crystal & space group & method & result \\
\hline
beta-PtO2 & Pnnm & r²SCAN & electron density of states mass 6.9 m_e; effective density of conduction states at 300 K 4.5e+20 per cm³; distance to the next conduction band 0.00 eV; hole mass 1.2 m_e; hole density of states mass 4.1 m_e; effective density of valence states at 300 K 2.1e+20 per cm³ \\
C₁₈H₁₄N₂O₄ & No. 2 & r²SCAN+rVV10 & electron density of states mass 13 m_e; effective density of conduction states at 300 K 1.2e+21 per cm³; distance to the next conduction band 0.35 eV; hole mass 6.0 m_e; hole density of states mass 7.7 m_e; effective density of valence states at 300 K 5.3e+20 per cm³ \\
Ca3AlTi2Si3O14F & P-1 & r²SCAN & electron density of states mass 3.8 m_e; effective density of conduction states at 300 K 1.8e+20 per cm³; distance to the next conduction band 0.01 eV; hole mass 8.0 m_e; hole density of states mass 8.1 m_e; effective density of valence states at 300 K 5.8e+20 per cm³ \\
La₆IrO₁₂ & No. 148 & r²SCAN & electron density of states mass 16 m_e; effective density of conduction states at 300 K 1.6e+21 per cm³; distance to the next conduction band of its spin 0.00 eV; hole mass 17 m_e; hole density of states mass 16 m_e; effective density of valence states at 300 K 1.6e+21 per cm³ \\
Rb₃MnH₅ & No. 140 & r²SCAN & electron density of states mass 3.4 m_e; effective density of conduction states at 300 K 1.6e+20 per cm³; distance to the next conduction band of its spin 0.00 eV; hole mass 1.6 m_e; hole density of states mass 1.4 m_e; effective density of valence states at 300 K 4.2e+19 per cm³ \\
Ra₂BiCmO₆ & No. 12 & r²SCAN & electron density of states mass 0.28 m_e; effective density of conduction states at 300 K 3.7e+18 per cm³; distance to the next conduction band of its spin 0.22 eV; hole mass 1.2 m_e; hole density of states mass 3.3 m_e; effective density of valence states at 300 K 1.5e+20 per cm³ \\
Y₂O₂(O₂) & No. 12 & r²SCAN & electron density of states mass 2.2 m_e; effective density of conduction states at 300 K 8e+19 per cm³; distance to the next conduction band 0.51 eV; hole mass 2.1 m_e; hole density of states mass 4.8 m_e; effective density of valence states at 300 K 2.6e+20 per cm³ \\
C₆H₄N₂O₁₀Zn & No. 15 & r²SCAN+rVV10 & electron density of states mass 19 m_e; effective density of conduction states at 300 K 2.1e+21 per cm³; distance to the next conduction band 0.00 eV; hole mass 7.5 m_e; hole density of states mass 7.2 m_e; effective density of valence states at 300 K 4.9e+20 per cm³ \\
K₂InGaBr₄ & No. 10 & r²SCAN+rVV10 & electron density of states mass 0.49 m_e; effective density of conduction states at 300 K 8.5e+18 per cm³; distance to the next conduction band 0.67 eV; hole mass 4.1 m_e; hole density of states mass 7.9 m_e; effective density of valence states at 300 K 5.6e+20 per cm³ \\
Ba₃Ge₂P₄ & No. 15 & r²SCAN+rVV10 & electron density of states mass 0.61 m_e; effective density of conduction states at 300 K 1.2e+19 per cm³; distance to the next conduction band 0.74 eV; hole mass 1.4 m_e; hole density of states mass 2.2 m_e; effective density of valence states at 300 K 8.2e+19 per cm³ \\
dicalcium manganate & No. 55 & r²SCAN+U & electron density of states mass 3.6 m_e; effective density of conduction states at 300 K 1.7e+20 per cm³; distance to the next conduction band of its spin 1.28 eV; hole mass 2.8 m_e; hole density of states mass 3.6 m_e; effective density of valence states at 300 K 1.7e+20 per cm³ \\
CaFe₂(P₂O₇)₂ & No. 2 & r²SCAN+U & electron density of states mass 11 m_e; effective density of conduction states at 300 K 9.4e+20 per cm³; distance to the next conduction band of its spin 0.07 eV; distance to the conduction bottom of the other spin 0.31 eV; hole mass 5.2 m_e; hole density of states mass 7.2 m_e \\
C₁₂H₉ClN₄Pt & No. 15 & r²SCAN+rVV10 & electron density of states mass 5.8 m_e; effective density of conduction states at 300 K 3.5e+20 per cm³; distance to the next conduction band 0.13 eV; hole mass 29 m_e; hole density of states mass 13 m_e; effective density of valence states at 300 K 1.1e+21 per cm³ \\
Rb₂PuTa₃O₁₂ & No. 166 & r²SCAN & electron density of states mass 1.7 m_e; effective density of conduction states at 300 K 5.4e+19 per cm³; distance to the next conduction band of its spin 0.12 eV; hole mass 2.8 m_e; hole density of states mass 11 m_e; effective density of valence states at 300 K 9.8e+20 per cm³ \\
CaSmCuO₃Cl & No. 129 & r²SCAN & electron density of states mass 2.7 m_e; effective density of conduction states at 300 K 1.1e+20 per cm³; distance to the next conduction band of its spin 0.00 eV; hole mass 0.54 m_e; hole density of states mass 2.6 m_e; effective density of valence states at 300 K 1e+20 per cm³ \\
CsUPuO₆ & No. 74 & r²SCAN & electron density of states mass 13 m_e; effective density of conduction states at 300 K 1.2e+21 per cm³; distance to the next conduction band of its spin 0.00 eV; distance to the conduction bottom of the other spin 0.32 eV; hole mass 5.6 m_e; hole density of states mass 5.3 m_e \\
KTaCl₂F₄ & No. 132 & r²SCAN & electron density of states mass 15 m_e; effective density of conduction states at 300 K 1.4e+21 per cm³; distance to the next conduction band 0.00 eV; hole mass 9.0 m_e; hole density of states mass 19 m_e; effective density of valence states at 300 K 2e+21 per cm³ \\
NH₄(HF)₇F & No. 14 & r²SCAN+rVV10 & electron density of states mass 0.60 m_e; effective density of conduction states at 300 K 1.2e+19 per cm³; distance to the next conduction band 0.63 eV; hole density of states mass 33 m_e; effective density of valence states at 300 K 4.9e+21 per cm³; distance to the next valence band 0.00 eV \\
Ba₅Nb₂O₁₀ & No. 36 & r²SCAN & electron density of states mass 1.2 m_e; effective density of conduction states at 300 K 3.2e+19 per cm³; distance to the next conduction band 0.05 eV; hole mass 23 m_e; hole density of states mass 18 m_e; effective density of valence states at 300 K 2e+21 per cm³ \\
BiMnNbO₅ & No. 2 & r²SCAN+U & electron density of states mass 6.3 m_e; effective density of conduction states at 300 K 3.9e+20 per cm³; distance to the next conduction band of its spin 0.02 eV; hole mass 29 m_e; hole density of states mass 14 m_e; effective density of valence states at 300 K 1.3e+21 per cm³ \\
Rb₂Ba(SeO₃)₂ & No. 166 & r²SCAN+rVV10 & electron density of states mass 4.3 m_e; effective density of conduction states at 300 K 2.3e+20 per cm³; distance to the next conduction band 0.44 eV; hole mass 2.1 m_e; hole density of states mass 4.1 m_e; effective density of valence states at 300 K 2.1e+20 per cm³ \\
Li₂CaUF₈ & No. 82 & r²SCAN+U & electron density of states mass 33 m_e; effective density of conduction states at 300 K 4.8e+21 per cm³; distance to the next conduction band of its spin 0.27 eV; distance to the conduction bottom of the other spin 1.04 eV; hole density of states mass 28 m_e; effective density of valence states at 300 K 3.8e+21 per cm³ \\
CsCaVO4 & P21/m & r²SCAN & electron density of states mass 6.7 m_e; effective density of conduction states at 300 K 4.4e+20 per cm³; distance to the next conduction band 0.00 eV; hole mass 16 m_e; hole density of states mass 15 m_e; effective density of valence states at 300 K 1.4e+21 per cm³ \\
KAgPO₄ & No. 33 & r²SCAN & electron density of states mass 4.2 m_e; effective density of conduction states at 300 K 2.2e+20 per cm³; distance to the next conduction band of its spin 0.00 eV; hole mass 3.5 m_e; hole density of states mass 8.2 m_e; effective density of valence states at 300 K 5.9e+20 per cm³ \\